Simulation summary

Calculations on Na2FeSnS4 (space group Fmm2) with GGA-PBEsol yield a maximum local spin moment of 3.166 Bohr magnetons. Calculations on Cs3RhH6 (space group Fm-3m) with optB88-vdW yield a calculated VBM–CBM gap of 2.80 eV.